a metal–ferroelectric–metal stack (P4mm PbTiO3 (001) film, VN (001) electrodes, short-circuited) (17 cation planes thick, ending in PbO, rock-salt VN strained to fit the film, abrupt single-domain model, at the interface that the polarization points toward) was studied in r2SCAN+rVV10 (remark: not checked against measurements; the electrode is strained by up to 5.3%), where its density of atomic contacts across the interface between film-side Pb and electrode-side V equals 6.6 per nm², its length of the shortest contact between lead in the film and vanadium in the electrode equals 2.89 angstrom and its average length of interfacial contacts between Pb atoms of the film and V atoms of the electrode equals 2.89 angstrom.